{"compound": "BaSrZr2O6", "space_group": "Amm2", "system": "Amm2 starting geometry", "method": "DFT-PBE", "energy of formation [eV per atom]": -3.29}
{"compound": "VSeTe", "system": "nanosheet, uniaxial ΔL/L0 = +0.75% along the in-plane direction orthogonal to a shortest lattice vector", "method": "DFT-PBEsol", "net moment [μB per atom]": 0.30}